Computed values

Compound, System, Theory, Intrinsic atomic orbital charge on W [e], Intrinsic atomic orbital charge on the F ligand [e], Mean intrinsic atomic orbital charge per oxo ligand [e], Mean intrinsic atomic orbital charge per hydroxide ligand [e], Intrinsic atomic orbital charge on the most positive H [e], Spin population on W
aqueous [WO2F(OH)3]³⁻, "distorted octahedral, doublet", ωB97M-V/SMD//B3LYP-D4 with no outer waters, 1.82, -0.75, -1.04, -0.67, 0.360, 0.85